cubic SrTiO3 (Pm-3m) with La/(La+Sr) = 12.5% (2.1×10²¹ cm⁻³), neutral dopants in a periodic supercell, undoped r2SCAN lattice parameters, without SOC / TASK on r²SCAN geometries (remark: not checked against measurements; forms that distort the whole host were lower) / ΔE_VBM (doped minus undoped, host cores aligned): -0.141 eV / unfolded spectral weight of the valence band maximum: 99 % / projection of the VBM state onto La: 0.5 % / CBM energy of the doped crystal relative to the pristine CBM, after alignment at the host cores: 0.116 eV / Bloch character retained by the conduction band edge: 100 % / La contribution to the conduction band minimum: 0.5 %
hydrolysis of the Si–N bond in the silicon nitride cluster model SiF3-N(SiH3)2 by water in aqueous solution, no added explicit waters, c(etchant) = 1 mol dm⁻³, via an associative pathway / r²SCAN-D4/SMD//B3LYP-D4 (remark: this method missed its lab check; ωB97M-V's Si-N barriers are far below those from measured etch rates) / free energy of activation ΔG_act (25 °C, max. rise from reactants or any prior minimum): 103.0 kJ mol⁻¹ / log10 of the reaction rate per bond in 1/s from the Eyring equation for pure water at 25 °C: -5.3